Computed values

HSE06-D3(BJ)//r2SCAN+rVV10 gives a neutral P atom on N's site in clean AlN (10-10) (1.23 nm² simulation cell) (remark: r2SCAN+rVV10 missed its lab check) a ΔE_seg from layer 6 to the surface layer, negative when the atom prefers the surface layer of -2.92 eV, a segregation energy from the sixth atomic layer to the second atomic layer, negative if favourable of -0.84 eV, an E_seg(6→3), negative = favourable of -0.43 eV and an E(layer 4) − E(layer 6) of -0.07 eV.

rev-vdW-DF2//r2SCAN+rVV10 gives a neutral Y atom on In's site in clean InN(10-10) (1.61 nm² cell) (remark: r2SCAN+rVV10 missed its lab check) a ΔE_seg from layer 6 to the surface layer, negative when the atom prefers the surface layer of -0.27 eV, a segregation energy from the sixth atomic layer to the second atomic layer, negative if favourable of -0.08 eV, an E_seg(6→3), negative = favourable of 0.01 eV and an E(layer 4) − E(layer 6) of 0.02 eV.